* Al2Te5 in C2/m, two-dimensional (2D) nanosheet, 1-layer: HSE06+D3 electron affinity 3.40 eV
* Al2ScLaO6 in Imm2, (100) face, slab thickness = 5.3 Å: DFT-PBEsol (remark: doubtful: the cells may differ in a second way, such as a distortion that only some of them made, so their differences needn't come from the stated change) surface energy 1.22 J/m²
* CuBaAs in P213, (001) face, slab thickness = 13.2 Å: r2SCAN+SOC (remark: doubtful: it includes the strain energy of another functional's geometry) surface energy 0.64 J/m²
* NbW3Se8 in Pmm2, Cl substituting for Se (site 2 of 4), 1 in 16: PET-MAD-S 1.6 (machine-learned potential) (remark: doubtful: it includes the strain energy of another functional's geometry) substitution energy 0.43 eV